First-principles data

Rb2NaIrBr6(11-20) in P-3m1, 11.0 Å film
functional: PET-OMAD-S (machine-learned potential)
surface energy: 0.13 J m⁻²

Sr2MnO3F(100) in P4/nmm, 3.8 Å film
functional: optB88-vdW
remark: not the ground state; doubtful: it includes the strain energy of another functional's geometry
surface energy: 0.98 J m⁻²